SiHCl3 on the hydroxylated (0001) face of alpha-phase Al2O3 bearing 15.3 bridging OH nm⁻² (adsorbed without dissociation, 0.73/nm²) was studied in ωB97M-V//r²SCAN+rVV10 (remark: not checked against measurements), where its adsorbate binding energy Eb (more negative = stronger binding) equals -0.52 eV.
Within ωB97M-V//r²SCAN+rVV10, 1-methoxy-2-methyl-2-propanol adsorbed on α-cristobalite SiO2(101) with 4.9 single silanols per nm² (adsorbed without dissociation, 0.61/nm²) (remark: the same calculation in r2SCAN+rVV10 missed its lab check) is found to have an adsorbate binding energy Eb (more negative = stronger binding) of -1.08 eV.
Within rev-vdW-DF2, ZrCp(NMe2)3 adsorbed on Ru(0001), with a quarter layer of O in hcp hollows (2×2) (coverage 0.99 per nm², intact) (remark: not checked against measurements) is found to have an adsorbate binding energy Eb (more negative = stronger binding) of -1.88 eV.
SiCl4 adsorbed on the amorphous HfO2 surface carrying 6.7 OH per square nanometre (adsorbed without dissociation, 0.84/nm²) was studied in rev-vdW-DF2//r²SCAN+rVV10 (remark: not checked against measurements; one small patch, and a learned potential made the glass; at best metastable, as a reacted form is lower in r2SCAN+rVV10), where its adsorbate binding energy Eb (more negative = stronger binding) equals -1.16 eV.
Within CCSD(T)-corrected RPA+rSE//r²SCAN+rVV10, aniline adsorbed on Si(100)-(2×1), with one H on each dimer atom (adsorbed without dissociation, 0.85/nm²) (remark: not checked against measurements; the cluster correction is less sure than usual) is found to have an adsorbate binding energy Eb (more negative = stronger binding) of -0.37 eV.
Within RPBE//rev-vdW-DF2, cyclo-CH(CH2CH3)CH2CH2CH2CH2CH2_ads at the Mo(111) surface (remark: the same calculation in rev-vdW-DF2 missed its lab check) is found to have an adsorption energy ΔE_ads (exothermic negative) of 0.35 eV and a formation energy relative to CH4(g) and H2(g) of 6.65 eV.
MoF6 on an otherwise clean Rh(111) surface (adsorbed without dissociation, 1.01/nm²) was studied in r²SCAN+rVV10 (remark: this method missed its lab check), where its adsorbate binding energy Eb (more negative = stronger binding) equals -1.44 eV.